Within harmonic transition-state theory on rev-vdW-DF2, the reaction Ir(C2H4)2(Cp)* → Ir(C2H4)2* + (Cp)* on Ir(211) precovered with 7.7 NH per nm² (lateral cell area: 1.82 nm²) (remark: this method missed its lab check on clean surfaces' barriers; an adsorbate's ring lies on the surface, and has nearly left its metal; may be too fast, as any rise to the separated fragments isn't counted) is found to have a log10 of the forward rate constant in s⁻¹ (200 °C) of 11.5, a log10 of the forward rate constant in s⁻¹ (300 °C) of 11.8 and a log10 of the forward rate constant in s⁻¹ (400 °C) of 12.0.
Within optB88-vdW//rev-vdW-DF2, SiH₃CH₃* → CH₃* + SiH₃* on Si-terminated NiSi₂(111) with 15.6 preadsorbed Si atoms/nm² (lateral cell area: 1.15 nm²) (remark: the same calculation in rev-vdW-DF2 missed its lab check on clean surfaces' barriers; it binds differently on the clean surface) is found to have an energy of the transition state less that on the clean surface, both relative to the gas of 0.17 eV.
F on O's site next to a vacancy of O in ZrSiO4 [I41/amd] (charge -2, spin 1/2, about Cs symmetry, nucleus: Zr with 7 O at 2.23 to 2.79 Å and 1 Si at 2.52 Å, with the most spin) was studied in r²SCAN on HSE06 geometries (remark: hardly checked against measurements for such a metal; the orbital term is left out, and may be large; the isotropic part lacks core polarization; in a test radical the isotropic part was over 25% off the all-electron value), where its axial ⁹¹Zr hyperfine coupling b (A∥ = a + 2b) equals 14.6 MHz.
Within r²SCAN, an In atom (with a share of the trapped electrons; neighbours O at 2.12, 2.25, 2.26 and 2.37 Å; nearest metal Ga at 2.51 Å; 3.59 Å from the defect) at interstitial H (charge -1; as a hydroxyl; nearest metals Zn at 2.3 Å, Zn at 2.4 Å, In at 2.6 Å, Ga at 2.6 Å and Ga at 2.7 Å) in amorphous 2:3:1 indium-gallium-zinc oxide (remark: a learned potential made the glass; metals trap two of the electrons, and in HSE06 such forms are almost never as stable as charge +1; includes a lasting rearrangement of the glass) is found to have a gain of s electrons in the atom's sphere (relative to the same atom without the defect) of 0.17.
Li on Al's site next to Ti on Al's site in wurtzite AlN [P63mc] (charge -2, spin 1/2, about Cs symmetry, nucleus: Al with 4 N at 1.85 to 1.90 Å, 3.21 Å from the atom with the most spin, mean of 2 alike) was studied in r²SCAN on HSE06 geometries, where its quadrupole coupling eQVzz/h of ²⁷Al equals -2.87 MHz and its net spin on the atom (in its Voronoi cell) equals 0.005 electrons.
Within HSE06, HfO₂:(Al,W) in the polar Pca2₁ phase, on 6.25% and 3.12% of cation sites respectively (mechanically free, single Hf₂₉Al₂WO₆₄ SQS, monodomain, long axis as 1, polarization as 3, sign of P taken from the fluorite reference) (remark: not checked against measurements) is found to have an elastic constant C11 of 234 GPa, an elastic constant C22 of 387 GPa, an elastic constant C33 of 383 GPa, an elastic constant C23 of 120 GPa, an elastic constant C13 of 51 GPa and an elastic constant C12 of 92 GPa.
thermal ALD of NiSi on Ni/Si-terminated NiSi(010) (axes b < a < c) from NiCp2, then Si3H8 (doses: 10 Pa for 2 s then 100 Pa for 10 s, with 5 s purges) was studied in a mean-field microkinetic model on RPBE//rev-vdW-DF2 (worse than guessing on published processes) (remark: this model missed its lab check; may include a sideways shift of the top layer, which this method favours; growth from the precursor alone may be false; the model has no sink for the precursor's carbon, so any that stays limits growth; no growth of NiSi; that may be false, as this functional puts deposition too far uphill), where its net Ni growth per cycle (100 °C) equals 0.00 atoms/nm², its net Si growth per cycle (100 °C) equals 0.013 atoms/nm², its net Ni growth per cycle (200 °C) equals 0.0078 atoms/nm², its net Si growth per cycle (200 °C) equals 0.045 atoms/nm², its net Ni growth per cycle (300 °C) equals 0.012 atoms/nm² and its net Si growth per cycle (300 °C) equals 0.024 atoms/nm².
Within G0W0@ωB97X-D3(BJ)//ωB97X-D3(BJ), gaseous Al(iBu)Cl2 (name: dichloro(isobutyl)aluminium) (remark: not checked against measurements) is found to have a binding energy of occupied level 8 (counted from the highest, with levels of like energy grouped) of 13.2 eV, a binding energy of occupied level 9 (counted from the highest, with levels of like energy grouped) of 14.1 eV, a binding energy of occupied level 10 (counted from the highest, with levels of like energy grouped) of 14.5 eV, a binding energy of occupied level 11 (counted from the highest, with levels of like energy grouped) of 15.2 eV, a binding energy of occupied level 12 (counted from the highest, with levels of like energy grouped) of 15.7 eV and a binding energy of occupied level 13 (counted from the highest, with levels of like energy grouped) of 16.3 eV.